Formula	System	Method	Remark	Result
H$_{3}$PO$_{4}$-mediated hydrolytic scission of the Si–O bond in aqueous Si(OH)$_{3}$-OGa(OH)$_{2}$(H$_{2}$O) (a molecular model of gallium silicate)	3 extra explicit H2O, [etchant] = 1 M, associative pathway	ωB97M-V/SMD//B3LYP-D4	this method missed its lab check; includes the metal's uptake of water; the metal may hold too few waters; forms with a further bridge, which can be much lower, were left out	relative Gibbs energy of TS4 (Si-O bond breaking, 25 °C, separated reactants set to zero) 52.4 kJ mol⁻¹; G(product complex) − G(separated reactants) at 25 °C 0.0 kJ mol⁻¹
cubic gallium monoarsenide	Ge incorporated on the As sublattice (Ge$_\text{As}$), chemical potentials referenced to the elemental phases	rev-vdW-DF2 with HSE06 band edges	not checked against measurements	defect formation energy at mid-gap 0.91 eV; ground-state defect charge for E$_{F}$ − E$_{V}$ = E$_{g}$/2 -1 e
H atom transfer from adsorbed SiH$_{2}$N(CH$_{3}$)$_{2}$ to the Si-terminated Mo$_{5}$Si$_{3}$(110) surface, leaving SiHN(CH$_{3}$)$_{2}$*	-	rev-vdW-DF2	not checked against measurements	reaction energy at infinite separation of the adsorbed species -0.18 eV
amorphous phase of In-Ga-Zn-O with 5:1:6 cation stoichiometry	Zn atom (bonded to 4 O; 3.87 Å from the defect) at an O vacancy holding one H (charge +1; as H on metal; the missing O was bonded to 2 In and 2 Zn; nearest metals Zn at 2.2 Å, In at 2.2 Å, Zn at 2.6 Å, Zn at 2.6 Å and In at 2.7 Å)	DFT (r2SCAN)	not checked against measurements; a learned potential made the glass; without the cell's charged background, about 0.2 eV higher per unit of positive charge; with the core hole its sign may differ	initial-state contribution to the Zn 1s binding energy shift from the average over Zn atoms in the defect-free film -0.11 eV; change in the atom's initial-state Zn 1s binding energy on introducing the defect 0.04 eV
bare TaC(100)	recoil ejection of C from the surface, kick along the outward normal to the C atom, which has 5 C-Ta bonds to the surface and is outermost, 0.79 nm² cell at 0 K, one trajectory after a recoil of 9.255 eV	r²SCAN molecular dynamics	-	net potential-energy increase ΔE$_{p}$ after 51.16 fs 7.97 eV; net potential-energy increase ΔE$_{p}$ after 66.25 fs 8.01 eV
polar orthorhombic (Pca21) ZrO$_{2}$ with Mn on 3.12% of the cation sites and compensating vacancies on 1.56% of the O sites	zero pressure, one Zr$_{31}$MnO$_{63}$ SQS	DFT (r2SCAN)	not checked against measurements	polycrystalline bulk modulus in the Hill approximation 199 GPa; VRH shear modulus 99 GPa
reaction AlH3(N(CH3)3)* → AlH2(N(CH3)3)* + H* on Ir(111) precovered with 11.6 F per nm²	surface cell area 1.03 nm²	harmonic transition-state theory on rev-vdW-DF2	this method missed its lab check on clean surfaces' barriers; it may split as it lands; the saddle has no imaginary mode on a rigid slab; may be too fast, as any rise to the separated fragments isn't counted	log₁₀ of the forward rate constant k$_{f}$ (s⁻¹) at 200 °C 10.6; log₁₀ of the forward rate constant k$_{f}$ (s⁻¹) at 300 °C 10.9; log₁₀ of the forward rate constant k$_{f}$ (s⁻¹) at 400 °C 11.1
pair of neutral Kr and Ta atoms in vacuum	b = 0 trajectory on the lowest electronic state found, as a function of relative translational energy	scalar-relativistic CCSD(T)	not checked against measurements; lacks spin-orbit coupling, which matters here	r$_{min}$(E = 1 eV) 2.393 Å; r$_{min}$(E = 3 eV) 2.101 Å; r$_{min}$(E = 10 eV) 1.792 Å; r$_{min}$(E = 30 eV) 1.499 Å; r$_{min}$(E = 100 eV) 1.190 Å